At the r2SCAN+rVV10 level, K₂AgAs₃Se₆ (P2₁/c, #14) (remark: without LO-TO splitting) shows a highest phonon wavenumber at q = 0 (without LO–TO splitting) of 281 1/cm.